Calculated properties

Within r²SCAN, In3Pt2 (#164) (ε = -4.5% along [0001], all other strain components zero) is found to have an average DOS within approximately ±0.2 eV of the Fermi level of 0.205 states/eV per atom, a strain energy per atom of 31.04 meV per atom and a uniaxial stress (tension positive) of -12.24 GPa.
AgCrSc2 (#123) was studied in PBEsol+SOC, where its average DOS within approximately ±0.2 eV of the Fermi level equals 0.908 states/eV per atom, its largest on-site spin moment equals 2.155 Bohr magnetons and its maximum on-site orbital magnetic moment (absolute value) equals 0.012 Bohr magnetons.
Within HSE, FeLa2Te (#166) (fixed La2GaTe cell) is found to have an average DOS within approximately ±0.2 eV of the Fermi level of 0.542 states/eV per atom, a spin polarisation of the electronic states near the Fermi level of -4.76 % and a largest on-site spin moment of 2.625 Bohr magnetons.
Within HSE, La6FeBi2 (P-62m) is found to have an average DOS within approximately ±0.2 eV of the Fermi level of 0.512 states/eV per atom, a spin polarisation of the electronic states near the Fermi level of 41.61 % and a largest on-site spin moment of 3.030 Bohr magnetons.
AlRuTi4C2 (#187) (fixed Zr4RuAlC2 cell) was studied in SCAN, where its average DOS within approximately ±0.2 eV of the Fermi level equals 0.702 states/eV per atom.
Within GGA-PBEsol, Pd2Ir5W (#69) is found to have an average DOS within approximately ±0.2 eV of the Fermi level of 0.882 states/eV per atom.
Within LDA, Ti2Sr2P2OF2 (#139) is found to have an average DOS within approximately ±0.2 eV of the Fermi level of 0.434 states/eV per atom.
W2Co3Ni3 (R32) was studied in MVS, where its average DOS within approximately ±0.2 eV of the Fermi level equals 0.730 states/eV per atom.
MoB-type WB was studied in HISS, where its average DOS within approximately ±0.2 eV of the Fermi level equals 0.228 states/eV per atom.
Al5Co4Ru (#65) (ε_biax = -2.4% in the (001) plane) was studied in LDA, where its average DOS within approximately ±0.2 eV of the Fermi level equals 0.354 states/eV per atom.
ZnTi2N (#166) (+1.6% strain applied along the [1-100] axis) was studied in GGA-PBEsol, where its average DOS within approximately ±0.2 eV of the Fermi level equals 0.680 states/eV per atom, its mean carrier speed at the Fermi energy equals 2.780 10⁵ m/s, its strain energy per atom equals 2.117 meV per atom and its uniaxial stress (tension positive) equals 3.418 GPa.
Y2Mn2Ga2B (C2/m) (+1% biaxial strain in the (100) plane, other dimensions held) was studied in AM05, where its average DOS within approximately ±0.2 eV of the Fermi level equals 0.647 states/eV per atom.